compound, symmetry, system, theory, remark, result
MoReS3Te, Pm, "sheet, 3 layers", DFT-LDA, "doubtful: the cells may differ in a second way, such as a distortion that only some of them made, so their differences needn't come from the stated change", density of states within about 0.2 eV of the Fermi level 0.615 states/eV per atom
manganese titanium sulfide (Mn2TiS4), No. 12, -, optB86b-vdW, -, density of states within about 0.2 eV of the Fermi level 0.654 states/eV per atom; spin polarisation near the Fermi level -8.30 %; largest spin moment on one atom 2.368 μB
V-Fe-Pt-Pd compound VFePtPd, No. 119, -, DFT (PBEsol), doubtful, density of states within about 0.2 eV of the Fermi level 0.910 states/eV per atom; mean Fermi velocity 2.750 10⁵ m/s; spin polarisation near the Fermi level -60.33 %; shear modulus (Hill average) 95.30 GPa; Young's modulus (Hill average) 249.4 GPa; elastic constant C11 282.7 GPa
TiV2WN2, Imm2, -, v2-sregTM, -, density of states within about 0.2 eV of the Fermi level 0.762 states/eV per atom
Sr-Pt-Au-Al compound SrPtAuAl5, No. 44, -, MS0, -, density of states within about 0.2 eV of the Fermi level 0.245 states/eV per atom
Cr-Zn compound CrZn4, No. 87, "(110) surface, 12.6 Å thin film", HSE12s, -, density of states within about 0.2 eV of the Fermi level 0.262 states/eV per atom; spin polarisation near the Fermi level -10.67 %; largest spin moment on one atom 4.045 μB
hafnium tungsten ruthenium oxide (HfW2RuO8), No. 35, "(010) surface, 6.9 Å thin film", HSE06 hybrid DFT, -, density of states within about 0.2 eV of the Fermi level 0.312 states/eV per atom
Er-Ni-Al compound ErNiAl, No. 189, -, BEEF-vdW, -, density of states within about 0.2 eV of the Fermi level 1.818 states/eV per atom; spin polarisation near the Fermi level -64.91 %; largest spin moment on one atom 2.546 μB